DFT results

crystal & symmetry & system & functional & result \\
\hline
NaScHfSe₄ & P2₁/m, #11 & element: Na, temperature: 600, vacancies: 2 & PET-MAD corrected by r²SCAN, by classical dynamics & log10 of the Na tracer diffusion coefficient (or its upper bound) at 600 K with 2% Na vacancies, from MD with a DFT-corrected potential -4.89 cm²/s; base-10 logarithm of the sodium ion conductivity (or its upper limit) at 600 K with 2% vacancies on the sodium sublattice from molecular dynamics using a DFT-corrected interatomic potential -0.51 S/cm; Na diffusion activation energy Ea (2% of Na sites vacant, MD with a DFT-corrected MLIP) 0.13 eV \\
Na₅VWS₈ & P4̄, #81 & element: Na, temperature: 600, vacancies: 2 & PET-MAD corrected by r²SCAN, by classical dynamics & log10 of the Na tracer diffusion coefficient (or its upper bound) at 600 K with 2% Na vacancies, from MD with a DFT-corrected potential -4.90 cm²/s; logarithm of the sodium ion conductivity (or its upper limit) at 600 K with 2% vacancies on the sodium sublattice 0.08 log₁₀ of S/cm; Na diffusion activation energy Ea (2% of Na sites vacant, MD with a DFT-corrected MLIP) 0.19 eV \\